Computed values

Calculations on Ca8PtIn2 in No. 12 with DFT-r2SCAN yield a volume of 31.5 Å3/atom.
With DFT-HSE06, we obtain for ScAg2InO4(10-10) surface in No. 164 (8.4 Å film) an electron affinity χ of 4.00 eV.
With PET-OMat-S (machine-learned potential), we obtain for Zn substituting for Pd in Ti6PdAu in Pm-3 (1 in 4) a substitution energy of 0.90 eV.
With DFT-HSE06, we obtain for the neutral Va_Zn defect in SrPd2ZnGa in No. 119 (25-atom cell) a DOS near EF (about ±0.4 eV) of 0.365 states/eV per atom.
Calculations on Zr substituting for Ni in L12 PtNi3 in Pm-3m (1 in 24) with DFT-PBEsol yield a DOS near EF (about ±0.4 eV) of 1.499 states/eV per atom, a DOS spin polarization near EF of -45.19 %, a net spin magnetic moment per cell of 15.46 μB and a maximum local spin moment of 0.701 μB.
With WC, we obtain for ZnCdSn2Sb4 in No. 82 an E_form of 0.05 eV per atom.
With DFT-r2SCAN, we obtain for Sb substituting for P in SrBPO5 in P31 (1 in 9) a unit-cell edge length a of 6.892 angstrom, a c lattice constant of 6.864 angstrom, an average distance from the impurity site to the 4 nearest atoms of 1.872 angstrom and a per-atom volume change ΔV/V0 of 1.797 %.
With r2SCANh, we obtain for the neutral H_i defect in Cd5HgSSe5 in No. 146 (24-atom cell) (remark: doubtful) a net spin magnetic moment per cell of 0.500 μB and a maximum local spin moment of 0.124 μB.